Simulation summary

thermal atomic layer deposition of Mo on Mo(110) using Mo((CH₃)₃CN)2Cl₂ followed by (CH₃)₃CNH₂, doses: 10 Pa for 2 s then 100 Pa for 10 s, with 5 s purges by a mean-field microkinetic model on r2SCAN+rVV10//rev-vdW-DF2 (worse than guessing on published processes) (remark: this model missed its lab check; the model has no sink for the precursor's carbon, so any that stays limits growth; no growth of Mo, with solid C favoured; that may be false, as this functional puts deposition too far uphill) → net Mo atom uptake per ALD cycle at 100 °C 0.00 atoms/nm², net Mo atom uptake per ALD cycle at 200 °C 0.00 atoms/nm², net Mo atom uptake per ALD cycle at 300 °C 0.00 atoms/nm², net Mo atom uptake per ALD cycle at 400 °C 0.00 atoms/nm²